First-principles data

compound; symmetry; system; theory; remark; result
MgHg3S2Se2; Amm2; -; LDA; -; atomic volume 24.8 Å³/atom
aluminium antimonide; P4/mmm; using the GaSb cell parameters; PBEsol; doubtful; avg. Fermi velocity vF 9.643 10⁵ m/s